Simulation summary

When antipolar orthorhombic (Pbca) Hf0.5Zr0.5O2 with Ga on 6.25% of the cation sites and compensating vacancies on 1.56% of the O sites (clamped to the polar phase's (111) plane at +3% biaxial strain, in its own lowest orientation, one quasi-random Hf15Zr15Ga2O63 cell) is calculated with r2SCAN+rVV10, the average effective coordination number of Ga is 4.5, the average bond length of Ga is 1.956 Å, the average effective coordination number of Hf is 6.7, the average bond length of Hf is 2.148 Å, the average effective coordination number of Zr is 6.5 and the average bond length of Zr is 2.156 Å.
When the gas-phase dissociative ionization e⁻ + TiCl(OMe)2 → Ti(OMe)2 + Cl⁺ + 2 e⁻ is calculated with PBE0-D3(BJ)//ωB97X-D3(BJ) (remark: not checked against measurements), the thermodynamic threshold energy at 0 K is 17.84 eV.